Calculated properties

According to GGA-PBE, MgCdSe2 [R3m] (-1% biaxial strain in the (10-10) plane) has an E_strained − E_unstrained of 1.185 meV/atom and an average in-plane normal stress (+ tensile, − compressive) of -0.671 GPa.
At the PBE+D3(BJ) level, Cd2SSe [R3m] (+3% equibiaxial strain in (0001), other strain components zero) shows an E_strained − E_unstrained of 17.11 meV/atom and an average in-plane normal stress (+ tensile, − compressive) of 3.227 GPa.
According to GGA-PBE, GeSi2N4 [Cc] (under uniaxial strain of +0.5% in the [010] direction) has an E_strained − E_unstrained of 0.255 meV/atom and a uniaxial stress (+ tensile, − compressive) of 1.718 GPa.
According to MACE-MPA-0 (machine-learned potential), RhLaGe3 [I4mm] (under biaxial strain of -3% in the (110) plane) has an E_strained − E_unstrained of 18.73 meV/atom and an average in-plane normal stress (+ tensile, − compressive) of -5.021 GPa.
According to GFN1-xTB (tight binding), Ga2Al2SbAs3 [Fmm2] (+3.6% shear strain between [001] and [010]) has an E_strained − E_unstrained of 2.972 meV/atom and a shear stress σ_s of 1.163 GPa.
At the GGA-PBEsol level, a sheet of ZrSSe (biaxially strained in plane by +1%) shows an E_strained − E_unstrained of 1.734 meV/atom and an average in-plane stress (tensile positive) of 0.847 N/m.
At the PET-OMat-S (machine-learned potential) level, ZrHf3N4 [Cmmm] (under uniaxial strain of +1% in the [001] direction) shows an E_strained − E_unstrained of 1.105 meV/atom and a uniaxial stress (+ tensile, − compressive) of 2.989 GPa.
According to r²SCAN, wurtzite SiGe [P6_3mc] (+4.5% equibiaxial strain in (0001), other strain components zero) has an E_strained − E_unstrained of 54.35 meV/atom and an average in-plane normal stress (+ tensile, − compressive) of 8.091 GPa.